Simulation summary

* niccolite (nickel monoarsenide), at 2.5 GPa: LDA electronic density of states near the Fermi level (within about 0.2 eV) 0.541 states/eV per atom, mean Fermi speed 5.858 10⁵ m/s
* GaBAsSb (P3m1): LDA (VWN) electronic density of states near the Fermi level (within about 0.2 eV) 0.401 states/eV per atom, mean Fermi speed 8.333 10⁵ m/s
* YRuB (P-62m, #189), on the lattice of ScRuB: PBEsol (remark: doubtful) electronic density of states near the Fermi level (within about 0.2 eV) 0.691 states/eV per atom
* PbBi (P4/mmm, #123), -1% biaxial strain in the (110) plane: PBEsol electronic density of states near the Fermi level (within about 0.2 eV) 0.513 states/eV per atom, mean Fermi speed 11.37 10⁵ m/s, mean in-plane stress (negative in compression) -0.379 GPa
* NiFe (P2/m, #10): PBEsol electronic density of states near the Fermi level (within about 0.2 eV) 0.826 states/eV per atom, DOS spin polarization near E_F -52.65 %, maximum site-projected spin moment 2.568 Bohr magnetons; vs expt.: Fe0.5Ni0.5 (alloy, Fm-3m): ordered moment = 2.6 μB (for Fe, neutron diffraction and magnetometry)
* Ir2GaSn (P-6m2): r2SCAN (remark: doubtful) electronic density of states near the Fermi level (within about 0.2 eV) 0.340 states/eV per atom
* SbB3N4 (P-6m2), on the lattice of AlB3N4: LDA (remark: doubtful) electronic density of states near the Fermi level (within about 0.2 eV) 0.123 states/eV per atom
* ordered MoZr0.5Ti0.5N2 (Pmm2, #25): PBEsol electronic density of states near the Fermi level (within about 0.2 eV) 0.517 states/eV per atom